First-principles data

We ran rev-vdW-DF2 on SiH3SiH2 adsorbed on Si-terminated NbSi2(10-12) with 13.7 × 10¹⁴ atoms/cm² of predeposited Si (surface cell area 1.53 nm²) (remark: the layer has a lower arrangement that the search missed) and found that its net adsorbate charge (Bader partitioning of the electron density) is 0.07 e, its ΔWF on adsorption is -0.17 eV and its highest-frequency harmonic mode of the adsorbate is 2153 1/cm.
When O2 on the 0.25 ML fcc-O (2×2) precovered Pt(111) surface (associative (non-dissociative) adsorption at 0.94 nm⁻²) is calculated with r2SCAN+rVV10, the Bader net charge on the adsorbed molecule or its fragments is -0.22 e, the adsorbate-induced work-function shift, Δφ is 0.09 eV and the absolute value of the Hirshfeld magnetic moment on the adsorbate is 1.36 Bohr magnetons.
We ran r2SCAN+rVV10 on OH(ads) on bare α-phase Al2O3(1-102) (associative (non-dissociative) adsorption at 0.82 nm⁻²) (remark: the gap nearly closes, so it's sensitive to the cell and method) and found that its Bader net charge on the adsorbed molecule or its fragments is -0.54 e, its ΔE_vac on adsorption is 0.36 eV and its absolute value of the Hirshfeld magnetic moment on the adsorbate is 0.37 Bohr magnetons.
We ran rev-vdW-DF2 on Co(tmeda)Cl2 adsorbed on Co/Si-terminated CoSi(100) precovered with 3.8 I per nm² (1.56 nm² cell, tmeda: tetramethylethylenediamine) (remark: the search may have missed a lower arrangement of the layer) and found that its net adsorbate charge (Bader partitioning of the electron density) is -0.10 e, its ΔWF on adsorption is -0.93 eV and its highest-frequency harmonic mode of the adsorbate is 3064 1/cm.
We ran rev-vdW-DF2 on AlF2 on the Al-terminated (110) surface of D0₂₃ ZrAl3 and found that its net adsorbate charge (Bader partitioning of the electron density) is -0.67 e, its work function change upon adsorption at one adsorbate per 1.47 nm² is 0.41 eV and its highest-frequency harmonic mode of the adsorbate is 786 1/cm.
We ran rev-vdW-DF2 on C2H5 adsorbed on Ru(0001) precovered with 1.3 hfac per nm² (1.59 nm² cell, hfac: hexafluoroacetylacetonate) and found that its net adsorbate charge (Bader partitioning of the electron density) is -0.14 e, its ΔWF on adsorption is -0.24 eV and its highest-frequency harmonic mode of the adsorbate is 3043 1/cm.
When tmm adsorbed on Al/Ru-terminated RuAl(110) (tmm: trimethylenemethane) is calculated with rev-vdW-DF2, the net adsorbate charge (Bader partitioning of the electron density) is -0.58 e, the work function change upon adsorption at one adsorbate per 1.01 nm² is -0.50 eV and the highest-frequency harmonic mode of the adsorbate is 3053 1/cm.
When CH3CH(CH3)OH on Cp-precovered Mo(110) (2.3 Cp/nm²) (surface cell area 1.75 nm²) is calculated with rev-vdW-DF2, the net adsorbate charge (Bader partitioning of the electron density) is -0.06 e, the ΔWF on adsorption is -0.26 eV and the highest-frequency harmonic mode of the adsorbate is 3155 1/cm.